Computed values

## InGaZnO4 quenched into the amorphous state at 3 K ps⁻¹, Ga atom (bonded to 4 O; to 5 O without the defect; 3.85 Å from the defect) at an O vacancy (charge +2; the missing O was bonded to 1 In and 2 Ga; nearest metals Ga at 2.2 Å, In at 2.5 Å, Ga at 2.7 Å, Ga at 3.2 Å and In at 3.7 Å)
LAK on r2SCAN geometries results
remark: such values missed their lab check; a learned potential made the glass; includes a lasting rearrangement of the glass
⁷¹Ga quadrupole coupling C_Q (eQV_zz/h): -16.0 MHz